First-principles data

At the DFT (r2SCAN) level, tetragonal ZrCuGeSb (P4/nmm) shows an occupation n_4d per Zr atom of 3.2, a zirconium 4d band centre (filled states only, Fermi level at zero) of -2.61 eV, an occupation n_3d per Cu atom of 9.8, a copper 3d band centre (filled states only, Fermi level at zero) of -3.53 eV, an occupation n_4s per Ge atom of 1.4 and a germanium 4s band centre (filled states only, Fermi level at zero) of -8.60 eV. According to DFT (r2SCAN), monoclinic BiInO3 (C2/c) has an occupation n_6s per Bi atom of 1.7, an occupied Bi 6s band centre relative to the VBM of -8.01 eV, an occupation n_6p per Bi atom of 1.4, an occupied Bi 6p band centre relative to the VBM of -2.91 eV, an occupation n_5s per In atom of 0.6 and an occupied In 5s band centre relative to the VBM of -4.87 eV. According to r2SCAN+rVV10, triclinic C7H5N3O6 (P-1) has an occupation n_2p per N atom of 1.9 and an occupied N 2p band centre relative to the VBM of -7.32 eV. According to r2SCAN+rVV10, C14H18O8 (P21) has an occupation n_2p per C atom of 2.6, an occupied C 2p band centre relative to the VBM of -4.63 eV, an occupation n_1s per H atom of 0.7, an occupied H 1s band centre relative to the VBM of -4.50 eV, an occupation n_2p per O atom of 4.5 and an occupied O 2p band centre relative to the VBM of -3.30 eV. According to DFT (r2SCAN), orthorhombic VCo2Pt2 (Cmcm) has an occupation n_3d per V atom of 3.8, a vanadium 3d band centre (filled states only, Fermi level at zero) of -2.52 eV, an occupation n_3d per Co atom of 7.7, a cobalt 3d band centre (filled states only, Fermi level at zero) of -2.57 eV, an occupation n_5d per Pt atom of 9.0 and a platinum 5d band centre (filled states only, Fermi level at zero) of -4.16 eV. According to DFT (r2SCAN), monoclinic Ac2O2(SO4) (C2/c) has an occupation n_6d per Ac atom of 1.1, an occupied Ac 6d band centre relative to the VBM of -2.07 eV, an occupation n_5f per Ac atom of 0.4, an occupied Ac 5f band centre relative to the VBM of -1.62 eV, an occupation n_3p per S atom of 1.2 and an occupied S 3p band centre relative to the VBM of -6.93 eV. According to r2SCAN+rVV10, monoclinic C5H4N2O4Zn (P2_1/c) has an occupation n_3d per Zn atom of 10, an occupied Zn 3d band centre relative to the VBM of -4.38 eV, an occupation n_2p per C atom of 2.4, an occupied C 2p band centre relative to the VBM of -5.48 eV, an occupation n_2p per O atom of 4.8 and an occupied O 2p band centre relative to the VBM of -3.93 eV. At the DFT (r2SCAN) level, hexagonal Y3CoIn3Ge2 (P-62m) shows an occupation n_5p per In atom of 2.2, an indium 5p band centre (filled states only, Fermi level at zero) of -3.50 eV, an occupation n_4s per Ge atom of 1.3, a germanium 4s band centre (filled states only, Fermi level at zero) of -9.06 eV, an occupation n_4p per Ge atom of 3.1 and a germanium 4p band centre (filled states only, Fermi level at zero) of -2.99 eV. According to DFT (r2SCAN), cubic YRhPtZn (F-43m) has an occupation n_3d per Zn atom of 10 and a zinc 3d band centre (filled states only, Fermi level at zero) of -7.33 eV. According to r2SCAN+rVV10, monoclinic V2MoTe6 (C2/m) has an occupation n_5p per Te atom of 4.2 and a tellurium 5p band centre (filled states only, Fermi level at zero) of -2.97 eV. According to DFT (r2SCAN), cubic Cu15Si4 (I-43d) has an occupation n_3d per Cu atom of 9.8, a copper 3d band centre (filled states only, Fermi level at zero) of -3.54 eV, an occupation n_3p per Si atom of 3.6 and a silicon 3p band centre (filled states only, Fermi level at zero) of -4.53 eV. At the DFT (r2SCAN) level, Li3In2 (R-3m) shows an occupation n_5s per In atom of 1.2, an indium 5s band centre (filled states only, Fermi level at zero) of -5.66 eV, an occupation n_5p per In atom of 2.7 and an indium 5p band centre (filled states only, Fermi level at zero) of -2.23 eV. At the DFT (r2SCAN) level, orthorhombic CaYAl6 (Pmm2) shows an occupation n_4d per Y atom of 2.4, an yttrium 4d band centre (filled states only, Fermi level at zero) of -1.89 eV, an occupation n_3p per Al atom of 2.2 and an aluminum 3p band centre (filled states only, Fermi level at zero) of -3.27 eV. According to DFT (r2SCAN), orthorhombic V6W5Ge (Immm) has an occupation n_4p per Ge atom of 3.2 and a germanium 4p band centre (filled states only, Fermi level at zero) of -3.93 eV. According to r2SCAN+U, tetragonal Tl2V5O13 (I4mm) has an occupation n_6s per Tl atom of 1.9, an occupied Tl 6s band centre relative to the VBM of -3.70 eV, an occupation n_6p per Tl atom of 0.4, an occupied Tl 6p band centre relative to the VBM of -4.40 eV, an occupation n_3d per V atom of 2.9 and an occupied V 3d band centre relative to the VBM of -4.60 eV. At the DFT (r2SCAN) level, Pd3BiSb2 (Cmcm) shows an occupation n_5s per Sb atom of 1.7, an antimony 5s band centre (filled states only, Fermi level at zero) of -9.63 eV, an occupation n_5p per Sb atom of 3.2 and an antimony 5p band centre (filled states only, Fermi level at zero) of -3.58 eV.